Calculations on the platinum–zinc complex (PtSi–ZnSi) in diamond cubic Si [Fd-3m] (charge -1, spin 1/2, about Cs symmetry, nucleus: Si with 1 Pt at 2.34 Å and 3 Si at 2.35 to 2.36 Å, 2.34 Å from the atom with the most spin) with PBEsol on HSE06 geometries (remark: sensitive to the k-mesh; rough, as it's sensitive to the k-mesh; the isotropic part lacks core polarization) yield a ²⁹Si isotropic hyperfine coupling constant of -16.9 MHz and a b(²⁹Si) (A∥ = a + 2b) of -9.46 MHz. Calculations on the magnesium–fluorine complex (Mg_Si–F_i) in 4H-SiC [P63mc] (4H polytype, charge +1, spin 1, on the quasi-cubic site of Si, about Cs symmetry, nucleus: Si with 4 C at 1.85 to 1.89 Å, 1.85 Å from the atom with the most spin, mean of 2 alike, the higher in isotropic coupling's size of 2 such) with r2SCAN on HSE06 geometries (remark: the isotropic part lacks core polarization) yield a ²⁹Si isotropic hyperfine coupling constant of 13.0 MHz and a b(²⁹Si) (A∥ = a + 2b) of -0.28 MHz. With r2SCAN on HSE06 geometries, we obtain for a palladium substitutional on silicon (PdSi) in β-Si3N4 (charge -1, spin 3/2, about Cs symmetry, nucleus: Si with 4 N at 1.68 to 1.75 Å, 2.96 Å from the atom with the most spin) (remark: the ground state is unsure; the isotropic part lacks core polarization) a ²⁹Si isotropic hyperfine coupling constant of 2.55 MHz and a b(²⁹Si) (A∥ = a + 2b) of 0.39 MHz. With PBEsol on HSE06 geometries, we obtain for the gallium–tin complex (GaSi–SnSi) in α-quartz SiO2 (charge 0, spin 1/2, about C1 symmetry, nucleus: Si with 4 O at 1.60 to 1.62 Å, 3.79 Å from the atom with the most spin) (remark: the isotropic part lacks core polarization) a ²⁹Si isotropic hyperfine coupling constant of 8.34 MHz and a b(²⁹Si) (A∥ = a + 2b) of -0.47 MHz. With PBEsol on HSE06 geometries, we obtain for an yttrium substitutional on silicon (YSi) in zinc-blende Si0.5Ge0.5 (an ordered alloy, charge 0, spin 1/2, about Cs symmetry, nucleus: Si with 4 Ge at 2.38 to 2.41 Å, 5.28 Å from the atom with the most spin, mean of 2 alike) (remark: sensitive to the k-mesh; the isotropic part lacks core polarization) a ²⁹Si isotropic hyperfine coupling constant of -4.99 MHz and a b(²⁹Si) (A∥ = a + 2b) of -0.65 MHz. Calculations on the boron–silicon complex (BSi–SiHf) in zircon-type HfSiO4 (charge 0, spin 1/2, about C1 symmetry, nucleus: Si with 4 O at 1.59 to 1.66 Å, 3.13 Å from the atom with the most spin) with PBEsol on HSE06 geometries (remark: a lower, rearranged state exists; the isotropic part lacks core polarization) yield a ²⁹Si isotropic hyperfine coupling constant of 6.57 MHz and a b(²⁹Si) (A∥ = a + 2b) of 0.93 MHz. Calculations on a cobalt substitutional on silicon (CoSi) in sinoite (Si2N2O) (charge 0, spin 5/2, about C1 symmetry, nucleus: Si with 1 O at 1.62 Å and 3 N at 1.71 to 1.73 Å, 2.98 Å from the atom with the most spin) with PBEsol on HSE06 geometries (remark: the isotropic part lacks core polarization) yield a ²⁹Si isotropic hyperfine coupling constant of -2.98 MHz and a b(²⁹Si) (A∥ = a + 2b) of -0.71 MHz.